* protonolysis reaction RhCl(CO)2(g) + HCOOH(g) → Rh(HCOO)(CO)2(g) + HCl(g): ωB97M-V//ωB97X-D3(BJ) Eckart tunneling factor at the highest transition state (100 °C) 1, Eckart tunneling factor at the highest transition state (200 °C) 1, Eckart tunneling factor at the highest transition state (300 °C) 1, Eckart tunneling factor at the highest transition state (400 °C) 1
* TiN(001)/a-Al2O3/TiN(001) stack: HSE06 hybrid DFT (remark: one small model of the interface) number of Bader electrons gained by the electrode per interface area 0.38 per nm²
* monoclinic hafnium(IV) oxide, Fe(Hf) center, total spin moment of 6 μB in the +2 charge state and 5 μB in the +1 charge state: r2SCAN meta-GGA (remark: the same atoms are lower as another defect; the spin is unsure; one charge would lose its carrier to a band; the host itself traps this carrier about as well; this method missed its lab check) transition level above valence band (+2/+1) -0.26 eV, transition level below conduction band (+2/+1) 4.84 eV
* third transition state in the aqueous cleavage of the Si-N bond of Si(CH3)(NH2)2-NHSiH3 (a cluster model of SiCN) by F⁻, 3 further explicit waters, etchant at 1 mol/L, associative path; at this point: Si-N breaks: B3LYP-D4/C-PCM Si-N distance (bond to the leaving group) 2.513 Å, magnitude of the imaginary frequency 105 cm-1
* amorphous InGaZnO4 of low density (5.53 g/cm³), O atom (bonded to 1 Ga and 2 Zn; 3.01 Å from the defect) at an O vacancy holding two H (charge 0; as two H on metals; the missing O was bonded to 1 Ga and 2 Zn; nearest metals Zn at 1.7 Å, Ga at 2.2 Å, Zn at 2.6 Å, Zn at 3.3 Å and Ga at 3.7 Å): r2SCAN meta-GGA (remark: such values missed their lab check; a learned potential made the glass; includes a lasting rearrangement of the glass) quadrupole coupling C_Q of ¹⁷O 5.15 MHz, field-gradient asymmetry η 0.36
* α-cristobalite SiO2(101) with a surface fluorine density of 4.9 nm⁻², etch step (*O)3SiF + H(g) → (*O)2SiHF + *O• (H• breaking the Si-O back bond, from the Si side), in-plane cell area of 1.63 nm²: HSE06-D3(BJ)//r2SCAN+rVV10 (remark: this method missed its lab check on barriers; a lower path may exist; semilocal DFT tends to lower or remove radicals' barriers; the saddle may be that of another motion) activation barrier (from the adsorbed state) 1.91 eV, transition-state energy (relative to the separated reactants) 1.89 eV, reverse barrier 0.02 eV, overall barrier (largest rise from any state to a later one) 1.91 eV
* copper (Cu) (Fm-3m), freestanding 1.14-nm-thick (110)-oriented thin film, thickness 9 ML, temperature 300 K, current direction [1-10], resolved by atomic-sphere weights: r2SCAN meta-GGA share of the ballistic conductance (layer 1 from the top) 10.7 %, share of the ballistic conductance (layer 2 from the top) 11.4 %, share of the ballistic conductance (layer 3 from the top) 11.3 %, share of the ballistic conductance (layer 4 from the top) 10.6 %, share of the ballistic conductance (layer 5 from the top) 12.0 %
* Pd(110) substrate with a pseudomorphic Cu coating, 1 ML thick: r2SCAN+rVV10 (remark: the program warned about an electronic state; the slab's magnetism may be an artefact) work function 4.75 eV, shortest distance from the first layer to substrate Pd 2.51 Å, Bader charge per atom of the first layer 0.20 e, magnitude of the top layer's Hirshfeld spin moment per atom 0.05 μB, top layer's d-band centre relative to the Fermi level -1.73 eV
* 4H-carborundum, Al(Si)-V(C) pair, 4H polytype, charge 0, spin 1/2, on the hexagonal site of C and the quasi-cubic site of Si, about Cs symmetry, nucleus: Si with 4 C at 1.88 Å, 3.01 Å from the atom with the most spin: PBEsol on HSE06 geometries net spin on the atom (in its Voronoi cell) 0.022 electrons
* SiF3CH3(ads) on CoSi2(111) with Si termination: r2SCAN+rVV10//rev-vdW-DF2 (remark: the same calculation in rev-vdW-DF2 missed its lab check on binding energies) harmonic free energy of adsorption at 10 Pa (200 °C) 0.83 eV, harmonic free energy of adsorption at 10 Pa (300 °C) 1.05 eV, harmonic free energy of adsorption at 10 Pa (400 °C) 1.26 eV
* hydrogen-terminated silicon (110) surface with one H atom on each topmost Si, reaction Si-H* + PCl3 → Si-Cl* + PHCl2, supercell area of 1.25 nm²: optB88-vdW//r2SCAN+rVV10 (remark: r2SCAN+rVV10 missed its lab check on barriers) activation barrier (from the adsorbed state) 1.84 eV, transition-state energy (relative to the separated reactants) 1.44 eV
* zircon-type hafnium(IV) silicate, B(Hf) center, at the chemical-potential limit giving the lowest formation energy, Δμ(B) = -4.7 eV, Δμ(Hf) = -9.45 eV (elemental references): r2SCAN with HSE06 band edges + a polaron self-interaction correction (remark: not checked against measurements) formation energy with Fermi level at valence band top (charge 0) 5.29 eV
* C on O's site with added F near the interface of amorphous Al2O3 on amorphous InGaZnO4, 1.2 Å into the amorphous InGaZnO4 from interface 1: r2SCAN meta-GGA (remark: one site in one model; includes a wider rearrangement of the stack; a nearby site is lower; a lower state of another sort isn't counted; not checked against measurements) passivation reaction energy (negative if exothermic) exchanging atoms with F2 molecules (Fermi level at mid-gap of amorphous InGaZnO4) -2.25 eV, passivation reaction energy (negative if exothermic) from HF, releasing 1/2 H2 (Fermi level at mid-gap of amorphous InGaZnO4) 0.56 eV
* gas-phase dissociative electron attachment e⁻ + SiMe3(NiPr2) → SiMe2(NiPr2) + CH3⁻: B2GP-PLYP-D3(BJ)//ωB97X-D3(BJ) (remark: not checked against measurements) thermochemical threshold energy at 0 K 3.81 eV
* loss of neutral GaCl2 on electron ionization of gaseous GaCl2(NSi2H6) to leave a rearranged NSi2H6⁺ cation and 2 free electrons: CCSD(T)//ωB97X-D3(BJ) (remark: not checked against measurements) thermochemical threshold energy at 0 K 9.86 eV
* P substituting for one Si atom at a depth of 3.1 Å in Si-terminated PtSi(011), b < a < c setting: rev-vdW-DF2 height of P above the clean surface's top atoms -3.06 Å, displacement of P from the lattice site 0.01 Å, distance from P to the nearest Pt 2.37 Å, Bader charge of P 0.22 e, largest displacement of a host atom 0.04 Å